{"formula": "high quartz (SiO2)", "xc": "PBEsol", "εs": 5, "experiment": "SiO2 (amorphous, fused quartz): static permittivity 3.9 (at 1 MHz)"}